Computed values

According to a mean-field microkinetic model on optB88-vdW//rev-vdW-DF2 (worse than guessing on published processes), thermal ALD of Al3Sc on Al/Sc-terminated Al3Sc(111) from Sc(Me-amd)Cp2, then Al(C2H5)3 (doses: 10 Pa for 2 s then 100 Pa for 10 s, with 5 s purges, Me-amd: N,N'-dimethylacetamidinate) (remark: this model missed its lab check; the model has no sink for the precursor's carbon, so any that stays limits growth; no growth of Al3Sc, with solid C favoured; that may be false, as this functional puts deposition too far uphill; the co-reactant alone keeps depositing its own metal) has a net number of Al atoms deposited per unit area per cycle at 400 °C of 0.00 atoms/nm² and a net number of Sc atoms deposited per unit area per cycle at 400 °C of 0.00 atoms/nm².
According to a mean-field microkinetic model on RPBE//rev-vdW-DF2 (worse than guessing on published processes), thermal ABC-type ALD of IrAl (A = IrF6, B = Al(CH3)2Cl, C = H2) on Al/Ir-terminated IrAl(110) (doses: 10 Pa for 2 s then 100 Pa for 10 s then 100 Pa for 10 s, with 5 s purges) (remark: this model missed its lab check; saturation is unsure, as dense layers rebuild the surface; self-limited growth; the amount may depend on the film's assumed reach) has a net number of Al atoms deposited per unit area per cycle at 400 °C of 8.0 atoms/nm² and a net number of Ir atoms deposited per unit area per cycle at 400 °C of 7.9 atoms/nm².
At the a mean-field microkinetic model on RPBE//rev-vdW-DF2 (worse than guessing on published processes) level, thermal ALD of RhAl on Al/Rh-terminated RhAl(110) from RhF6, then Al(CH3)2Cl, then H2 (doses: 10 Pa for 2 s then 100 Pa for 10 s then 100 Pa for 10 s, with 5 s purges) (remark: this model missed its lab check; saturation is unsure, as dense layers rebuild the surface; self-limited growth; the amount may depend on the film's assumed reach) shows a net number of Al atoms deposited per unit area per cycle at 400 °C of 4.4 atoms/nm² and a net number of Rh atoms deposited per unit area per cycle at 400 °C of 4.2 atoms/nm².
At the a mean-field microkinetic model on RPBE//rev-vdW-DF2 (worse than guessing on published processes) level, Al3Ta thermal ALD (Ta((CH3)3CN)(N(CH3)2)3/purge/AlH(CH3)2/purge) on Al-terminated Al3Ta(110) (doses: 10 Pa for 2 s then 100 Pa for 10 s, with 5 s purges) (remark: this model missed its lab check; growth from the precursor alone may be false; the model has no sink for the precursor's carbon, so any that stays limits growth; some by-products' volatility is assumed; no growth of Al3Ta; that may be false, as this functional puts deposition too far uphill) shows a net number of Al atoms deposited per unit area per cycle at 100 °C of 0.00 atoms/nm² and a net number of Ta atoms deposited per unit area per cycle at 100 °C of 0.00 atoms/nm².
According to a mean-field microkinetic model on r2SCAN+rVV10//rev-vdW-DF2 (worse than guessing on published processes), thermal ALD of RuAl on Al-terminated RuAl(100) from Ru(Me-amd)2(CO)2, then Al(CH3)3 (doses: 10 Pa for 2 s then 100 Pa for 10 s, with 5 s purges, Me-amd: N,N'-dimethylacetamidinate) (remark: this model missed its lab check; depends on steps whose barriers are unknown; growth from the precursor alone may be false; the precursor already loosens a ligand as it lands; the model has no sink for the precursor's carbon, so any that stays limits growth; the cycles deposit an excess of the co-reactant's metal, with solid AlN favoured; the co-reactant alone keeps depositing its own metal) has a net number of Al atoms deposited per unit area per cycle at 400 °C of 67 atoms/nm² and a net number of Ru atoms deposited per unit area per cycle at 400 °C of 0.13 atoms/nm².
At the a mean-field microkinetic model on rev-vdW-DF2 (worse than guessing on published processes) level, thermal ALD of Al3Ti on Al-terminated Al3Ti(110) from TiCpCl3, then Al(CH3)2Cl, then H2 (doses: 10 Pa for 2 s then 100 Pa for 10 s then 100 Pa for 10 s, with 5 s purges) (remark: this model missed its lab check; the model has no sink for the precursor's carbon, so any that stays limits growth; saturation is unsure, as dense layers rebuild the surface; no growth of Al3Ti, with solid C favoured; that may be false, as this functional puts deposition too far uphill) shows a net number of Al atoms deposited per unit area per cycle at 300 °C of 0.00 atoms/nm², a net number of Ti atoms deposited per unit area per cycle at 300 °C of 0.00 atoms/nm², a net number of Al atoms deposited per unit area per cycle at 400 °C of 0.00 atoms/nm² and a net number of Ti atoms deposited per unit area per cycle at 400 °C of 0.00 atoms/nm².
At the a mean-field microkinetic model on rev-vdW-DF2 (worse than guessing on published processes) level, thermal ALD of CuAl2 on Al-terminated θ-CuAl2(001) from Cu(hfac)(vtms), then AlH3(N(CH3)3) (doses: 10 Pa for 2 s then 100 Pa for 10 s, with 5 s purges, hfac: hexafluoroacetylacetonate, vtms: vinyltrimethylsilane, SiC5H12) (remark: this model missed its lab check; the model has no sink for the precursor's carbon, so any that stays limits growth; some by-products' volatility is assumed; saturation is unsure, as dense layers rebuild the surface; the cycles deposit an excess of the co-reactant's metal, with solid Al2O3 favoured; the co-reactant alone keeps depositing its own metal) shows a net number of Al atoms deposited per unit area per cycle at 100 °C of 5200 atoms/nm², a net number of Cu atoms deposited per unit area per cycle at 100 °C of 0.00 atoms/nm², a net number of Al atoms deposited per unit area per cycle at 200 °C of 1.2e+06 atoms/nm², a net number of Cu atoms deposited per unit area per cycle at 200 °C of 0.00 atoms/nm², a net number of Al atoms deposited per unit area per cycle at 300 °C of 7.5e+06 atoms/nm² and a net number of Cu atoms deposited per unit area per cycle at 300 °C of 0.15 atoms/nm².
According to a mean-field microkinetic model on rev-vdW-DF2 (worse than guessing on published processes), thermal ALD of NiAl on Al/Ni-terminated NiAl(110) from NiCp(NO), then Al(CH3CH(CH2)CH3)3 (doses: 10 Pa for 2 s then 100 Pa for 10 s, with 5 s purges) (remark: this model missed its lab check; the model has no sink for the precursor's carbon, so any that stays limits growth; no growth of NiAl, with solid AlN favoured; that may be false, as this functional puts deposition too far uphill; not yet steady) has a net number of Al atoms deposited per unit area per cycle at 200 °C of 0.0086 atoms/nm² and a net number of Ni atoms deposited per unit area per cycle at 200 °C of 0.00 atoms/nm².
According to a mean-field microkinetic model on optB88-vdW//rev-vdW-DF2 (worse than guessing on published processes), the TiAl thermal ALD recipe (substrate: Al-terminated γ-TiAl(110), pulse order: TiBr4, Al(CH3)2Cl, H2) (doses: 10 Pa for 2 s then 100 Pa for 10 s then 100 Pa for 10 s, with 5 s purges) (remark: this model missed its lab check; saturation is unsure, as dense layers rebuild the surface; no growth of TiAl, with solid TiC favoured; that may be false, as this functional puts deposition too far uphill; not yet steady) has a net number of Al atoms deposited per unit area per cycle at 100 °C of -0.0074 atoms/nm² and a net number of Ti atoms deposited per unit area per cycle at 100 °C of 0.0051 atoms/nm².
According to a mean-field microkinetic model on optB88-vdW//rev-vdW-DF2 (worse than guessing on published processes), ABC-type thermal ALD of CoAl (A = CoCp(CO)2, B = AlI3, C = H2) on CoAl(110) with Al/Co termination (doses: 10 Pa for 2 s then 100 Pa for 10 s then 100 Pa for 10 s, with 5 s purges) (remark: this model missed its lab check; the model has no sink for the precursor's carbon, so any that stays limits growth; no growth of CoAl, with solid C favoured; that may be false, as this functional puts deposition too far uphill) has a net number of Al atoms deposited per unit area per cycle at 200 °C of 0.00 atoms/nm² and a net number of Co atoms deposited per unit area per cycle at 200 °C of 0.00 atoms/nm².